[LAK] RuCoNiAl3 (P4mm), -2% biaxial strain in the (110) plane: density of states within about 0.2 eV of the Fermi level = 0.310 states/eV per atom
[r2SCAN+SOC] Ca₂InCuP₂ (P-6m2): density of states within about 0.2 eV of the Fermi level = 0.391 states/eV per atom
[mBEEF] Pd₂Ag₂Al (I4/mmm), +4.5% [100]/[001] shear strain: density of states within about 0.2 eV of the Fermi level = 0.252 states/eV per atom, energy relative to the unstrained cell = 5.248 meV/atom, shear stress = 2.543 GPa
[LDA] VSnS3Te (P3m1): density of states within about 0.2 eV of the Fermi level = 0.679 states/eV per atom, spin polarisation near the Fermi level = 32.63 %, largest spin moment on one atom = 1.117 μB
[HSEsol] SrCuAsF (P4/nmm), +1.12% [100]/[001] shear strain: density of states within about 0.2 eV of the Fermi level = 0.285 states/eV per atom, energy relative to the unstrained cell = 0.289 meV/atom, shear stress = 0.481 GPa
[r²SCAN] La₂SbTe (R-3m): density of states within about 0.2 eV of the Fermi level = 0.464 states/eV per atom, mean Fermi velocity = 5.895 10⁵ m/s, Drude plasma energy (mean over directions) = 3.935 eV, Drude plasma energy (in the basal plane) = 3.947 eV, Drude plasma energy (along c) = 3.910 eV, resistivity times mean free path, ρλ (mean over directions) = 21.55 10⁻¹⁶ Ω m²
[MS-B86bl] L12 TiCo₃ (Pm-3m), under biaxial strain of -1.2% in the (110) plane (remark: doubtful): density of states within about 0.2 eV of the Fermi level = 0.832 states/eV per atom, mean Fermi velocity = 2.778 10⁵ m/s, spin polarisation near the Fermi level = -91.30 %, largest spin moment on one atom = 1.265 μB, energy relative to the unstrained cell = 4.054 meV/atom, mean in-plane stress, positive in tension = -4.458 GPa
[PBEsol] MgZrP₂ (R-3m): density of states within about 0.2 eV of the Fermi level = 0.191 states/eV per atom, mean Fermi velocity = 6.170 10⁵ m/s, shear modulus (Hill average) = 50.20 GPa, Young's modulus (Hill average) = 128.2 GPa, elastic constant C11 = 174.4 GPa, elastic constant C12 = 51.12 GPa
[PBEsol] BaRh₂Cu₃ (P6/mmm): density of states within about 0.2 eV of the Fermi level = 0.754 states/eV per atom, shear modulus (Hill average) = 42.88 GPa, Young's modulus (Hill average) = 114.7 GPa, elastic constant C11 = 146.3 GPa, elastic constant C12 = 85.60 GPa, elastic constant C13 = 96.38 GPa
[r²SCAN] orthorhombic copper germanium selenide (Imm2), under biaxial strain of +0.5% in the (001) plane: density of states within about 0.2 eV of the Fermi level = 0.132 states/eV per atom, energy relative to the unstrained cell = 0.265 meV/atom, mean in-plane stress, positive in tension = 0.385 GPa
[optB86b-vdW] ScZrSi2P2 (P4mm), on the lattice of ScZrSi2As2 (remark: doubtful): density of states within about 0.2 eV of the Fermi level = 0.518 states/eV per atom
[HSE06] Co₂MnSb (Fm-3m), in the unit cell of Co₂MnGa: density of states within about 0.2 eV of the Fermi level = 0.235 states/eV per atom, spin polarisation near the Fermi level = 24.98 %, largest spin moment on one atom = 3.887 μB
[LDA] Ba₂Ag₂SnAs (P-6m2): density of states within about 0.2 eV of the Fermi level = 0.553 states/eV per atom
[r2SCAN+SOC] RuGe₂Al₆ (P-62m): density of states within about 0.2 eV of the Fermi level = 0.270 states/eV per atom
[rev-vdW-DF2] Ni₄AuSn₃ (P4/mmm): density of states within about 0.2 eV of the Fermi level = 0.439 states/eV per atom
[PBEsol] V₂NbFe (Fm-3m): density of states within about 0.2 eV of the Fermi level = 0.663 states/eV per atom, mean Fermi velocity = 4.068 10⁵ m/s, shear modulus (Hill average) = 92.19 GPa, Young's modulus (Hill average) = 242.4 GPa, elastic constant C11 = 396.6 GPa, elastic constant C12 = 128.3 GPa
[r2SCAN+rVV10] BaSrTa₂O₆ (P4/mmm): density of states within about 0.2 eV of the Fermi level = 0.240 states/eV per atom
[HSE12] ZnZrTa (Cmme): density of states within about 0.2 eV of the Fermi level = 0.571 states/eV per atom
[r2SCAN+rVV10+SOC] Ba₂AuCuAl₆ (R-3m): density of states within about 0.2 eV of the Fermi level = 0.316 states/eV per atom
[HSE06] Hf5C2Ge2Sn (R3m): density of states within about 0.2 eV of the Fermi level = 0.357 states/eV per atom
[vdW-DF-C09] RhIr₂Al₃ (P4/mmm), in the unit cell of RhNi₂Al₃: density of states within about 0.2 eV of the Fermi level = 0.196 states/eV per atom
[LDA] Au₅AgSi (P4/mmm) (remark: doubtful): density of states within about 0.2 eV of the Fermi level = 0.325 states/eV per atom
[WC] LaNiCuSi (P6₃mc): density of states within about 0.2 eV of the Fermi level = 0.663 states/eV per atom
[LAK] ZnScZr₂ (P4mm): density of states within about 0.2 eV of the Fermi level = 1.046 states/eV per atom, mean Fermi velocity = 2.013 10⁵ m/s